Task: estimate the r2SCAN+U result for a (1 0 -1)-oriented FeB4O7 surface (P2_1/m) (O-terminated, with B beneath, from the bulk band edges).
Answer: ionization energy 8.2 eV

Task: estimate the r2SCAN+rVV10 result for a (1 0 1)-oriented n = 2 Ruddlesden–Popper Ba3Hf2S7 surface (terminated by half a plane of Ba, with S beneath, from the bulk band edges).
Answer: ionization energy 4.6 eV

Task: estimate the HSE06 result for a (0 1 0)-oriented Mn3SiO4F2 surface (Pnma) (Mn-terminated, with F beneath, from the bulk band edges).
Answer: ionization energy 5.8 eV

Q: What does r²SCAN give for the (11-20) surface of hexagonal YGaO3 (P63cm) (ending in O over Ga3O5, from the bulk band edges)?
A: The ionization energy is 6.4 eV.

Q: What does r²SCAN give for a (1 1 0)-oriented Sr6Pt(CN2)2N3 surface (P2_12_12) (Sr-terminated, with N, Sr, N and N beneath, from the bulk band edges)?
A: The ionization energy is 2.1 eV.

Q: What does HSE06 give for the (131) surface of Sr5CaTe6 (C2/m) (ending in Sr5CaTe6 over Sr5CaTe6, from the bulk band edges)?
A: The ionization energy is 4.9 eV.

Task: estimate the r²SCAN result for a (10-10)-oriented La3CuSiS7 surface (P6_3) (S-terminated, with S and La beneath, from the bulk band edges).
Answer: ionization energy 5.6 eV

Q: What does HSE06 give for the (100) surface of Ba3Ga4O9 (P-1) (ending in O over Ba, Ba, O and O, from the bulk band edges)?
A: The ionization energy is 5.8 eV.

Q: What does HSE06 give for a (0 1 0)-oriented Ba2LaAlTe5 surface (Cmc2_1) (Te-terminated, with Te beneath, from the bulk band edges)?
A: The ionization energy is 6.1 eV.

In experiments on CdS (phase not stated), the ionisation energy is 7.26 eV (photothreshold).
Q: What does r2SCAN+rVV10 give for the (11-20) face of CdS (cadmium sulfide) (P6_3mc) (CdS-terminated, with CdS beneath, from the bulk band edges)?
A: The ionization energy is 6.3 eV.

Task: estimate the r²SCAN result for a (1 0 0)-oriented MgAgAs-type ErAuSn surface (terminated by half a plane of Au, with ErSn beneath, from the bulk band edges) (remark: 4f levels left out).
Answer: ionization energy 3.9 eV

Task: estimate the r2SCAN+U result for a (10-11)-oriented 2H-silver cobalt oxide surface (terminated by half a plane of Co, with O beneath, from the bulk band edges).
Answer: ionization energy 5.2 eV